DFT results

Task: estimate the ωB97M-V//ωB97X-D3(BJ) result for the gas-phase ion-pair formation e⁻ + SiEt(NMe2) → SiEt⁺ + NMe2⁻ + e⁻ (remark: not checked against measurements).
Answer: thermochemical threshold energy at 0 K 10.14 eV